TlTiF5 [Pnma] by G0W0 with the Bethe-Salpeter equation (from r2SCAN) → energy of the lowest direct exciton by G0W0 and the Bethe-Salpeter equation 5.51 eV, calculated binding energy of the exciton that the optical gap counts 1.92 eV
LiBe4In4Al5Si6N20 [Pc, No. 7] by G0W0 with the Wannier-Mott model (from r2SCAN) (remark: with the binding by the Wannier-Mott model) → energy of the lowest direct exciton by G0W0 and the Bethe-Salpeter equation 4.99 eV
Na4CaCd3Zr2O10 [P1] by G0W0 with the Wannier-Mott model (from r2SCAN) → energy of the lowest direct exciton by G0W0 and the Bethe-Salpeter equation 3.91 eV
C42H22O2N6S8 [P-1, No. 2] by G0W0 with the Bethe-Salpeter equation (from r2SCAN) → energy of the lowest direct exciton by G0W0 and the Bethe-Salpeter equation 1.84 eV, calculated binding energy of the exciton that the optical gap counts 0.38 eV, binding energy of the lowest singlet exciton on G0W0's levels 0.38 eV